bare Co(0001) slab, surface Co atom (bonded to H and 9 Co, and to C of the adsorbate; 0.1 Å above the adsorbate-free surface's top heavy atom) beside reacted RuCp2 (split into C10H9Ru (on Co) and H (on Co)), coverage 1.19 per nm² by RPBE ΔSCF on r²SCAN+rVV10 geometries (remark: its lab check passed, but had no case like this; its calibration, in a metal, may not carry over; other products may be lower; about the mean of a spin-split line) => binding energy E_b of the cobalt 2p3/2 level with respect to the Fermi energy after calibration to one experimental line 778.09 eV
clean Si-Co-Si trilayer-terminated CoSi₂(111), surface Co atom (bonded to 7 Si, and to I of the adsorbate; 0.5 Å below the adsorbate-free surface's top heavy atom; one of 2 alike) beside reacted SiH2I2 (split into SiH2 (on Co and Si) and 2 × I (on Co and Si)), coverage 0.91 per nm² by PBEsol ΔSCF on r²SCAN+rVV10 geometries (remark: its lab check passed, but had no case like this; its calibration, in a metal, may not carry over; other products may be lower) => binding energy E_b of the cobalt 2p3/2 level with respect to the Fermi energy after calibration to one experimental line 778.42 eV